| Crystal | Space group | Functional | Reaction energy for loss of bromine as a solid [eV/atom] | First-stage gravimetric bromine release capacity [%] |
|---|---|---|---|---|
| orthorhombic CsSnBr3 | Pnma | r2SCAN+rVV10 | 1.33 | 24.4 |